compound; symmetry; case; method; result
monoclinic VNiP2S6; C2; -; r2SCAN+rVV10; calculated energy gap 0.5 eV
hexagonal InGaS3; P63/mmc; -; PBEsol; ΔHf -0.5 eV atom⁻¹
tetragonal Ag2TaNbS6; P4/m; pressurized to 6 GPa; PET-OMAD-S (machine-learned potential); cell volume per atom 19 Å³/atom
monoclinic WMoO6; P21/m; pressurized to 12 GPa; PBEsol; cell volume per atom 13 Å³/atom